Calculated properties

[DFT (PBEsol)] NaBaCeAsO6 [F-43m], neutral Na-on-Ce antisite, 40-atom cell: average outward displacement of the defect's nearest neighbors = 0.059 Å, displacement d_max of the most displaced host atom = 0.303 Å
[r2SCAN meta-GGA] monoclinic TaAs₂ [C2/m, no. 12], neutral missing tantalum atom (v_Ta), 36-atom host supercell: average outward displacement of the defect's nearest neighbors = -0.002 Å, displacement d_max of the most displaced host atom = 0.109 Å
[r2SCAN meta-GGA] rhombohedral SnGe₆Si₃ [R3m, no. 160], neutral missing germanium atom (v_Ge) (site 4 of 6), 30-atom host supercell: average outward displacement of the defect's nearest neighbors = -0.266 Å, displacement d_max of the most displaced host atom = 0.306 Å
[DFT (PBEsol)] Fe₄NaSb₁₂ skutterudite, neutral missing iron atom (v_Fe), 34-atom host supercell: average outward displacement of the defect's nearest neighbors = 0.025 Å, displacement d_max of the most displaced host atom = 0.072 Å
[DFT (PBEsol)] Ge2Si3 [Cm], neutral Si vacancy (next to 1 Ge and 3 Si), 30-atom cell: average outward displacement of the defect's nearest neighbors = -0.538 Å, displacement d_max of the most displaced host atom = 2.135 Å
[r2SCAN meta-GGA] triclinic SnGe₃ [P1, no. 1], neutral antisite germanium on the tin sublattice (Ge_Sn) (next to 3 Ge and 1 Sn), 24-atom host supercell: average outward displacement of the defect's nearest neighbors = -0.117 Å, displacement d_max of the most displaced host atom = 0.142 Å
[r2SCAN+rVV10] W2Mo2Te5SSe2 [Cm], neutral Te vacancy (site 5 of 5), 24-atom cell: average outward displacement of the defect's nearest neighbors = -0.113 Å, displacement d_max of the most displaced host atom = 0.167 Å
[DFT (PBEsol)] orthorhombic FeMg₃F₈ [Cmmm, no. 65], neutral missing fluorine atom (v_F) (site 1 of 3), 24-atom host supercell: average outward displacement of the defect's nearest neighbors = -0.032 Å, displacement d_max of the most displaced host atom = 0.190 Å